Calculated properties

Ti-Mo-Pt compound Ti₃Mo₂Pt (No. 123) | PET-OMat-S (machine-learned potential) | lowest zone-centre optic mode frequency (negative when imaginary): 59.76 cm^-1